Calculated properties

[Ag(CH2N5)(H2O)] dissolved in water, linear, singlet, ligand bound by 1 ring N; ligand, in any protonation state: 5-aminotetrazolate by B3LYP-D4/C-PCM with no outer waters -> bond distance from Ag to the endocyclic N atom of the ligand 2.086 Å, bond length R(Ag–OH₂) 2.174 Å
gaseous H2 by PBE0-D3(BJ) -> permanent electric dipole moment 0.00 D, E_HOMO -11.97 eV, calculated ΔE_HOMO-LUMO 12.27 eV, ZPVE 26.3 kJ mol⁻¹, S° at 298 K 130 J/(mol K)
Ir(CH2CHCH2)2(ads) → Ir(CH2CHCH2)(ads) + CH2CHCH2(ads) on IrSi(011) with Si termination, axes b < a < c by optB88-vdW//rev-vdW-DF2 (remark: this method puts whole depositions too far uphill) -> ΔE of reaction with adsorbates at infinite separation -0.57 eV
β-silicon nitride (No. 176), vanadium-for-Si substitution, charge +1, atom: Si with 4 N at 1.72 to 1.77 Å, 3.1 Å from the defect by r2SCAN -> ground-state partial charge on silicon from Bader analysis 3.08 e, shift in the QTAIM atomic charge of Si from its value in the defect-free crystal 0.00 e